Simulation summary

triclinic Hg₃Cs₂I₈ (P1), Se_{I} (site 4 of 5), substituted fraction x = 1/16
functional: DFT-PBEsol
net spin moment of the cell: 1 μB
largest spin moment on one atom: 0.383 μB

rhombohedral GaIn₆As₇ (R3m), Ge_{As} (site 4 of 7), 4.76% Ge substitution
functional: DFT-HSE06
calculated widest gap near the Fermi level: 0.317 eV
calculated gap between filled and empty levels: 0.000 eV